compound  space group  system  method  remark  result
ordered W₀.₆Mo₀.₄  No. 69  (010) surface, 6.7 Å film  DFT-PBEsol  -  DOS within ~0.2 eV of EF 0.960 states/eV per atom
TaW₂N₃  No. 155  -  WC  doubtful: it includes the strain energy of another functional's geometry  energy relative to the composition-weighted average of WN and TaN in their P6̄m2 forms -7.203 meV per atom
Nb3W2C2N3  P3m1  neutral C vacancy (site 1 of 2), 40-atom cell  r2SCAN+rVV10  -  DOS within ~0.4 eV of EF 0.237 states/eV per atom
Sn₂GeSTe₂  No. 156  (112̄0) surface, 6.3 Å film  DFT-PBEsol  -  E_surf 0.4 J/m²